Simulation summary

We ran r²SCAN+rVV10 on Ge(OEt)4 adsorbed on α-cristobalite SiO2(101) with 4.9 single silanols per nm² (coverage 0.61 per nm², intact) (remark: this method missed its lab check) and found that its adsorption energy, negative when adsorption is favourable is -1.25 eV.